Simulation summary

4-layer stack of GaS in AbbA BccB CaaC AbbA stacking, sites lettered from the bottom, anions in capitals | optB86b-vdW (remark: not checked against measurements) | interlayer gap d between layers 1 and 2 from the bottom, measured between facing atomic planes: 3.116 angstrom | interlayer gap d between layers 2 and 3 from the bottom, measured between facing atomic planes: 3.113 angstrom | interlayer gap d between layers 3 and 4 from the bottom, measured between facing atomic planes: 3.115 angstrom
3-layer WS2 with AbA BcB CbC stacking, sites lettered from the bottom, anions in capitals | LDA (remark: not checked against measurements) | interlayer gap d between layers 1 and 2 from the bottom, measured between facing atomic planes: 2.939 angstrom | interlayer gap d between layers 2 and 3 from the bottom, measured between facing atomic planes: 2.944 angstrom
5-monolayer-thick MoS2 film stacked AbA/BcB/AbA/BcB/AbA, sites lettered from the bottom, anions in capitals | optB86b-vdW (remark: not checked against measurements) | interlayer gap d between layers 1 and 2 from the bottom, measured between facing atomic planes: 3.034 angstrom | interlayer gap d between layers 2 and 3 from the bottom, measured between facing atomic planes: 3.034 angstrom | interlayer gap d between layers 3 and 4 from the bottom, measured between facing atomic planes: 3.034 angstrom | interlayer gap d between layers 4 and 5 from the bottom, measured between facing atomic planes: 3.034 angstrom
three-layer MoS2/WS2/WS2 vdW heterostack with MoS2 at the bottom and stacking order AbA-BaB-AbA, sites lettered from the bottom, anions in capitals, strained to a common lattice | r2SCAN+rVV10 (remark: not checked against measurements) | interlayer gap d between layers 1 and 2 from the bottom, measured between facing atomic planes: 3.125 angstrom | interlayer gap d between layers 2 and 3 from the bottom, measured between facing atomic planes: 3.133 angstrom
5-layer stack of BN in Ab Ba Ab Ba Ab stacking, sites lettered from the bottom, anions in capitals | rev-vdW-DF2 (remark: not checked against measurements) | interlayer gap d between layers 1 and 2 from the bottom, measured between facing atomic planes: 3.284 angstrom | interlayer gap d between layers 2 and 3 from the bottom, measured between facing atomic planes: 3.271 angstrom | interlayer gap d between layers 3 and 4 from the bottom, measured between facing atomic planes: 3.271 angstrom | interlayer gap d between layers 4 and 5 from the bottom, measured between facing atomic planes: 3.284 angstrom
AbA BaB AbA BaB AbA stacking polytype of 5-layer WSe2, sites lettered from the bottom, anions in capitals | r2SCAN+rVV10 | interlayer gap d between layers 1 and 2 from the bottom, measured between facing atomic planes: 3.269 angstrom | interlayer gap d between layers 2 and 3 from the bottom, measured between facing atomic planes: 3.262 angstrom | interlayer gap d between layers 3 and 4 from the bottom, measured between facing atomic planes: 3.262 angstrom | interlayer gap d between layers 4 and 5 from the bottom, measured between facing atomic planes: 3.269 angstrom
a stack of MoSe2, MoSe2 and WSe2 (bottom to top) in AbA BaB AcA stacking, sites lettered from the bottom, anions in capitals, strained to a common lattice | r2SCAN+rVV10 (remark: not checked against measurements) | interlayer gap d between layers 1 and 2 from the bottom, measured between facing atomic planes: 3.254 angstrom | interlayer gap d between layers 2 and 3 from the bottom, measured between facing atomic planes: 3.271 angstrom
3-layer stack of H-MoTe2 in AbA BcB CbC stacking, sites lettered from the bottom, anions in capitals | rev-vdW-DF2 (remark: not checked against measurements) | interlayer gap d between layers 1 and 2 from the bottom, measured between facing atomic planes: 3.442 angstrom | interlayer gap d between layers 2 and 3 from the bottom, measured between facing atomic planes: 3.403 angstrom
a 4-layer stack of MoSe2 in AbA CaC AcA CaC stacking, sites lettered from the bottom, anions in capitals | LDA (remark: not checked against measurements) | interlayer gap d between layers 1 and 2 from the bottom, measured between facing atomic planes: 3.045 angstrom | interlayer gap d between layers 2 and 3 from the bottom, measured between facing atomic planes: 3.053 angstrom | interlayer gap d between layers 3 and 4 from the bottom, measured between facing atomic planes: 3.047 angstrom